Q: What does PBE give for CdI2-type FeBr₂?
A: The density of states within about 0.2 eV of the Fermi level is 0.866 states/eV per atom, the mean Fermi velocity is 1.406 10⁵ m/s, the spin polarisation near the Fermi level is -100 % and the largest spin moment on one atom is 3.383 μB.
Experiment gives it an ordered moment of 4.4 μB (hexagonal, for Fe, neutron diffraction).

Task: estimate the PBEsol result for the (100) surface of ZrTi4N5 [C2/m] (4.4 Å film).
Answer: density of states within about 0.2 eV of the Fermi level 0.483 states/eV per atom

Q: What does r2SCAN give for the (11-20) surface of CoNiGe2Si2 [R3m] (7.8 Å film)?
A: The density of states within about 0.2 eV of the Fermi level is 0.390 states/eV per atom.

Task: estimate the r2SCAN result for a thin film exposing the (010) face of Ag₂InSn (about 10 Å thick (on the ordered crystal's own axes), with Au for the outermost In) (remark: doubtful).
Answer: density of states within about 0.2 eV of the Fermi level 0.265 states/eV per atom